Na2TiTeO6 (R3, rhombohedral) was studied in PBEsol, on the structure from HSE06, of the electrons alone, at long wavelengths, where its PBEsol refractive index equals 1.947 and its optical birefringence from the PBEsol functional equals 0.385.

CsNaPdP2 (Cmcm, orthorhombic) was studied in PBEsol, on the structure from r2SCAN+rVV10, of the electrons alone, at long wavelengths, where its PBEsol refractive index equals 3.169 and its optical birefringence from the PBEsol functional equals 1.272.

calcium dioxide (I4/mmm, tetragonal) was studied in PBEsol, on the structure from HSE06, of the electrons alone, at long wavelengths, where its PBEsol refractive index equals 1.847 and its optical birefringence from the PBEsol functional equals 0.005. When it is measured, the refractive index is 1.895 (tetragonal, at 589 nm).

Within PBEsol, on the structure from r2SCAN, of the electrons alone, LiCuI2 (I-42d, tetragonal) is found to have a PBEsol refractive index of 2.121 and an optical birefringence from the PBEsol functional of 0.036.

NiSi3P4 (I-42m, tetragonal) was studied in PBEsol, on the structure from r2SCAN, of the electrons alone, at long wavelengths, where its PBEsol refractive index equals 4.322 and its optical birefringence from the PBEsol functional equals 0.118.

Within PBEsol, on the structure from r2SCAN, of the electrons alone, at long wavelengths, Cs2SbF7 (Fm-3m) is found to have a PBEsol refractive index of 1.770 and an optical birefringence from the PBEsol functional of 0.000.